First-principles data

With GGA-PBE, we obtain for the Se_As defect (site 1 of 4) in In2AsSb in P4mm, tetragonal (substitution level 1/8) a density of states within about 0.4 eV of the Fermi level of 0.452 states/eV per atom. Calculations on Hf2CN in P-1, triclinic with r2SCAN meta-GGA yield a density of states within about 0.4 eV of the Fermi level of 0.211 states/eV per atom. With r2SCAN+rVV10, we obtain for WMoTe4 in Pmn21, orthorhombic a density of states within about 0.4 eV of the Fermi level of 0.255 states/eV per atom. With r2SCAN+D3(BJ), we obtain for the V_Ti^0 defect in 1T-TiTe2 in P-3m1, trigonal (supercell of 27 atoms) a density of states within about 0.4 eV of the Fermi level of 0.433 states/eV per atom. Calculations on the Ag_Cu defect in LiBeIrCu in F-43m, cubic (substitution level 1/8) with r2SCAN meta-GGA yield a density of states within about 0.4 eV of the Fermi level of 0.248 states/eV per atom. With GGA-PBEsol, we obtain for the Al_Ni defect (site 4 of 4) in RuNiSi in Pm, monoclinic (substitution level 1/8) a density of states within about 0.4 eV of the Fermi level of 0.677 states/eV per atom. Calculations on the Ti_Sc defect (8-fold site) in Sc5Si3 in P63/mcm, hexagonal (5% Ti doping) with r2SCAN meta-GGA (remark: doubtful: the average over energy may be far from the value at the Fermi level itself, and can even change the other way) yield a density of states within about 0.4 eV of the Fermi level of 0.643 states/eV per atom. With PW91, we obtain for the Fe_Co defect in Co2Al5 in C2/m, monoclinic (12.5% Fe doping) a density of states within about 0.4 eV of the Fermi level of 0.433 states/eV per atom.